* NaMnCl3 [R-3]: r2SCAN+rVV10 largest local spin magnetic moment μ_spin 4.562 μ_B, orbital magnetic moment of the most magnetic element 0.001 μ_B
* Zn2HgSSe2 [No. 156], S_Se× defect (next to 3 Hg and 1 Zn), 24-atom host supercell, chemical potentials taken from the elemental phases: DFT (LDA) ΔEf -0.40 eV
* Ca-Nb-Rh compound CaNbRh2 [No. 123], (110) slab, 4.4 Å thick layer: DFT-PBEsol theoretical electronic band gap 0.00 eV
* Cs2GeSe4 [P-1], neutral Xe interstitial, 28-atom cell: GW (G0W0 from PBE) theoretical largest energy gap near the Fermi level 3.006 eV, theoretical E_gap (HOMO-LUMO) 3.006 eV